Q: What does LDA give for Al3As2Sb [Cmc2_1] (remark: doubtful: it includes the strain energy of another functional's geometry)?
A: The heat of formation is -0.37 eV per atom.

Q: What does r²SCAN give for CdLa2 [Cmcm]?
A: The theoretical band gap is 0.00 eV.

Q: What does MN12-SX give for AlGa2 [Fd-3m]?
A: The theoretical band gap is 0.00 eV.

Q: What does r²SCAN give for Ca2Al2O5 [Fmmm]?
A: The me* is 0.47 m_e.

Task: estimate the vdW-DF result for Pb3SnTe4 [P4/mmm].
Answer: theoretical band gap 0.71 eV

Task: estimate the SevenNet-l3i5 (machine-learned potential) result for ScTiZr6Cu4 [I4mm] (remark: without LO-TO splitting).
Answer: highest Γ-point phonon frequency 204 cm^-1

Task: estimate the r2SCAN50+SOC result for Zn6S5O [Pm].
Answer: theoretical band gap 4.84 eV

Task: estimate the HSE06 result for Cd2AgAu5 [I4/mmm].
Answer: theoretical band gap 0.00 eV

Q: What does PET-OMat-S (machine-learned potential) give for SrCaZnBi2 [Cmc21]?
A: The heat of formation is -0.67 eV per atom.

Q: What does PET-MAD-S 1.6 (machine-learned potential) give for Ca3GeF2 [Cmcm]?
A: The shear modulus (VRH average) is 28.32 GPa, the Young's modulus (Voigt–Reuss–Hill average) is 69.36 GPa, the Poisson's ratio from the Hill-averaged bulk and shear moduli is 0.225, the polycrystalline P-wave velocity is 5.192 km/s, the isotropic aggregate VS is 3.094 km/s and the Debye temperature from elastic wave velocities is 366.1 K.

Task: estimate the PBEsol result for InLaTe2 [R3m].
Answer: wavenumber of the lowest-lying optical phonon at the Brillouin zone centre (negative if imaginary) 51.82 cm^-1

Q: What does PET-OMat-S (machine-learned potential) give for Al4P2AsSb [R3m]?
A: The shear modulus (VRH average) is 35.39 GPa, the Young's modulus (Voigt–Reuss–Hill average) is 90.09 GPa, the elastic constant C11 is 115.7 GPa, the elastic constant C12 is 39.20 GPa, the elastic constant C13 is 37.26 GPa and the elastic constant C33 is 137.6 GPa.

Task: estimate the HSE06 result for AuGa5 [P-62m] (remark: doubtful: it relaxed to a cell whose proportions differ from the given one's by over 8%).
Answer: DOS within ~0.2 eV of EF 0.323 states/eV per atom

Task: estimate the PBEsol result for Ba2LaNbO6 [C2/m] (+1% [010] uniaxial strain).
Answer: energy relative to the unstrained structure 0.669 meV/atom and tension-positive uniaxial stress 1.346 GPa

Task: estimate the PBEsol result for VMo [P4/mmm] (3/3 SL).
Answer: (ρλ)_avg over directions 6.603 10⁻¹⁶ Ω m², ab-plane ρ × λ 5.639 10⁻¹⁶ Ω m², ρλ along the c-axis 10.04 10⁻¹⁶ Ω m², Poisson's ratio from the Hill-averaged bulk and shear moduli 0.354, polycrystalline P-wave velocity 6.280 km/s and isotropic aggregate VS 2.985 km/s

Q: What does PBEsol give for Cu2O [Pn-3m] (+0.75% [111] uniaxial strain)?
A: The energy relative to the unstrained structure is 0.026 meV/atom and the tension-positive uniaxial stress is 0.086 GPa.